First-principles data

We ran HSE on a Mg substitutional in diamond cubic elemental silicon (Fd3̄m) (charge -1, spin 1/2, about C3v symmetry, nucleus: Si with 4 Si at 2.32 to 2.36 Å, 2.32 Å from the atom with the most spin, mean of 3 alike) (remark: rough, as it's sensitive to the k-mesh; the isotropic part lacks core polarization) and found that its weakest principal silicon-29 hyperfine coupling is 1.27 MHz, its intermediate-magnitude principal value of the ²⁹Si hyperfine tensor is 7.41 MHz and its silicon-29 hyperfine interaction along the principal axis of strongest coupling is 8.97 MHz.